DFT results

| compound | system | functional | remark | result |
|---|---|---|---|---|
| polar orthorhombic (Pca21) Hf0.5Zr0.5O2 with Ce on 6.25% of the cation sites | ε_biax = +2%, (111) film, one Hf15Zr15Ce2O64 SQS, monodomain, axes: 1 long, 3 along P (P = 0 in fluorite) | r²SCAN+rVV10 | not checked against measurements | piezoelectric modulus e33 -1.53 C/m2; piezoelectric modulus e31 -2.44 C/m2; piezoelectric modulus e32 -1.88 C/m2; piezoelectric modulus e15 -0.37 C/m2; piezoelectric modulus e24 0.69 C/m2 |
| polar orthorhombic (Pca21) Hf0.5Zr0.5O2 with Ba on 3.12% of the cation sites and compensating vacancies on 1.56% of the O sites | (111) film at -3% biaxial strain, one quasi-random Zr16Hf15BaO63 cell, single domain, axis 1 the long one and 3 along the polarization as counted from fluorite | LDA | not checked against measurements | piezoelectric modulus e33 -2.99 C/m2; piezoelectric modulus e31 -1.03 C/m2; piezoelectric modulus e32 -2.22 C/m2; piezoelectric modulus e15 -0.08 C/m2; piezoelectric modulus e24 0.75 C/m2 |
| ZrO2 (polar orthorhombic Pca2₁) doped with Ca on 3.12% of the cation sublattice and charge-balanced by vacancies on 1.56% of O sites | ε_biax = -2%, (111) film, one Zr31CaO63 SQS, monodomain, axes: 1 long, 3 along P (P = 0 in fluorite) | PBEsol | not checked against measurements | piezoelectric modulus e33 -1.98 C/m2; piezoelectric modulus e31 -0.88 C/m2; piezoelectric modulus e32 -1.97 C/m2; piezoelectric modulus e15 -0.11 C/m2; piezoelectric modulus e24 0.76 C/m2 |
| HfO2:Sr (Pca2₁, Sr on 6.25% of cation sites, 3.12% of O sites vacant for charge balance), dopants filling adjacent (010) cation planes in turn | fully relaxed (zero stress), Hf30Sr2O62 supercell, single ferroelectric domain, Voigt axes 1 ∥ long lattice vector and 3 ∥ P counted from fluorite | LDA | not checked against measurements | piezoelectric modulus e33 -1.15 C/m2; piezoelectric modulus e31 -1.22 C/m2; piezoelectric modulus e32 -1.24 C/m2; piezoelectric modulus e15 -0.26 C/m2; piezoelectric modulus e24 0.54 C/m2 |
| polar orthorhombic (Pca21) ZrO2 with Ge on 6.25% of the cation sites | no applied stress, random alloy modelled by one Zr30Ge2O64 SQS, single-domain, axis convention: 1 the longest axis, 3 parallel to P on the fluorite-referenced branch | LDA | not checked against measurements | piezoelectric modulus e33 -1.94 C/m2; piezoelectric modulus e31 -1.70 C/m2; piezoelectric modulus e32 -1.99 C/m2; piezoelectric modulus e15 -0.26 C/m2; piezoelectric modulus e24 1.04 C/m2 |
| wz-AlN with Zr and compensating vacancies on 12.5% and 4.17% of the cation lattice sites, respectively | unstressed single-domain crystal, disorder represented by a single Al40Zr6N48 quasirandom cell | PBEsol | not checked against measurements | piezoelectric modulus e33 2.48 C/m2; piezoelectric modulus e31 -0.60 C/m2; piezoelectric modulus e15 -0.28 C/m2; thin-film piezoelectric stress constant e31,f (clamped) -1.72 C/m2 |
| HfO2 (polar orthorhombic Pca2₁) doped with Nd on 6.25% of the cation sublattice and charge-balanced by vacancies on 1.56% of O sites | ε_biax = 0%, (111) film, one Hf30Nd2O63 SQS, monodomain, axes: 1 long, 3 along P (P = 0 in fluorite) | PBEsol | not checked against measurements | piezoelectric modulus e33 -1.36 C/m2; piezoelectric modulus e31 -1.46 C/m2; piezoelectric modulus e32 -1.42 C/m2; piezoelectric modulus e15 -0.23 C/m2; piezoelectric modulus e24 0.65 C/m2 |
| Y,Nb-codoped polar orthorhombic ZrO2 (Pca2₁) with 6.25% Y and 6.25% Nb on the cation sites | ε_biax = -2%, (001) film, one Zr28Y2Nb2O64 SQS, monodomain, axes: 1 long, 3 along P (P = 0 in fluorite) | LDA | not checked against measurements | piezoelectric modulus e33 -1.23 C/m2; piezoelectric modulus e31 -0.64 C/m2; piezoelectric modulus e32 -1.84 C/m2; piezoelectric modulus e15 0.01 C/m2; piezoelectric modulus e24 0.97 C/m2 |